Computed values

LAK on r2SCAN geometries run on amorphous Ga-Zn-O with Ga:Zn = 2:1, O atom (bonded to 1 Ga and 2 Zn; 3.07 Å from the defect) at an O vacancy (charge 0; the missing O was bonded to 2 Ga and 1 Zn; nearest metals Ga at 1.5 Å, Ga at 1.6 Å, Zn at 1.6 Å, Zn at 3.7 Å and Ga at 3.8 Å) (remark: such values missed their lab check; a learned potential made the glass; the sign means little, as η is near 1) finished: ¹⁷O quadrupole coupling C_Q (eQV_zz/h) = 3.51 MHz
RPBE run on an N dangling bond (backed by two Si) near the interface of Si3N4 on Si(001), 1.6 Å into the amorphous Si3N4 from interface 1, total charge 0, reaction: N-H → bare N + H in a nearby bond (remark: one path at one site in one model; the bonds that change differ from those named; the products have a lower arrangement; not checked against measurements) finished: reverse activation energy = 0.51 eV, reaction energy = 1.64 eV
r2SCAN+rVV10 run on α-cristobalite SiO2(101) with a single-silanol density of 4.9 nm⁻², band of the Mo-C stretch of CH2 bonded to C and Mo (one mode per cell) at the reacting site after the step O-MoCl4* + AlEt3 → O-MoEtCl3* + AlEt2Cl (earlier: MoCl5 binds at O-H and loses Cl as HCl), in-plane cell area of 1.6 nm² (remark: not checked against measurements; the product may have lower forms) finished: per-cell infrared absorption intensity for light polarized normal to the surface = 3.9 km/mol
DFT (r2SCAN) run on zinc-blende aluminum phosphide, Li_{i} center finished: lithium Bader net charge at a total defect charge of +1 = 0.86 e
HSE06 at r2SCAN's lattice run on monoclinic gallium(III) oxide, C_{O}-N_{O} complex, q = +1, 3-coordinate O site, point group C1 finished: bond length r(C–N) in the defect centre = 1.296 Å
DFT (r2SCAN) run on α-aluminum oxide [R-3c], W_{Al} center, net spin moment: 3 μB for charge 0, 2 μB for charge -1 (remark: a lower state was found; such energies were too low in their lab check) finished: vertical electron photoionization energy of the defect in charge state -1 = 2.30 eV, E_em for hole capture at q = -1 (vertical, if radiative) = 4.85 eV
PBEsol on HSE06 geometries run on monoclinic zirconium dioxide, Al_{Zr}-N_{O} complex, charge +1, spin 1/2, on the O site with 3 Zr at a mean 2.09 Å, about C1 symmetry, nucleus: Zr with 7 O at 2.01 to 2.37 Å, 2.97 Å from the atom with the most spin (remark: this charge is never the stable one) finished: ⁹¹Zr nuclear quadrupole coupling constant (NQCC) = -38.9 MHz, spin-up minus spin-down electron count in the atom's Voronoi cell = 0.008 electrons
DD-RSH-CAM run on ordered Hf0.5Zr0.5O2 [Cmmm], W_{Hf} center (remark: a charge may not be stable; the carriers may be the host's own) finished: lowest stable charge state = -3 e
HSE06-D3(BJ)//r2SCAN+rVV10 run on (10-14) facet of MnCl2, reaction Mn(OiPr)* + Cl* → Mn vacancy + MnCl(OiPr)(g) at a top Mn atom (originally bonded to 5 Cl), surface area of 1.58 nm² per cell (remark: not checked against measurements) finished: energy change on desorption of the etch product = 3.30 eV
HSE06 on r2SCAN geometries run on non-crystalline In–Ga–Zn oxide with [In]:[Ga]:[Zn] = 3:1:2, O atom (bonded to 3 In and 1 Zn; 3.51 Å from the defect) at an O vacancy (charge +2; the missing O was bonded to 2 In and 1 Zn; nearest metals Zn at 2.2 Å, In at 2.6 Å, In at 2.6 Å, Zn at 2.9 Å and In at 3.1 Å) (remark: such values missed their lab check; a learned potential made the glass) finished: ¹⁷O quadrupole coupling C_Q (eQV_zz/h) = -1.88 MHz
RPBE//r2SCAN+rVV10 run on amorphous Si3N4 with 4.3 NH2 and 4.3 NH per nm², etch step (*N)2(*NH)SiF + HCl(g) → (*N)(*NH)SiClF + *NH (HCl breaking the Si-N back bond (to *N)), at the Si that starts bonded to F at 1.61, N at 1.70, N at 1.78 and N at 1.82 Å, whose 1.78 Å bond breaks, 1.16 nm² cell (remark: not checked against measurements; a proton is already shared or passed in the adsorbed state; one patch of a glass that a learned potential made; one site of one small amorphous model; the surface is metastable, as it has a lower form) finished: reactant adsorption energy (negative if bound) = -0.61 eV
RPBE//rev-vdW-DF2 run on CH3 adsorbate on the CoAl(110) slab with mixed Al–Co termination and a pre-existing adlayer of 4.4 AlCl units per nm², in-plane cell area 0.91 nm² (remark: the same calculation in rev-vdW-DF2 missed its lab check on clean surfaces) finished: adsorption energy, with more negative values meaning stronger binding = -1.62 eV, change in adsorption energy relative to the clean surface (positive = weaker binding) = 0.07 eV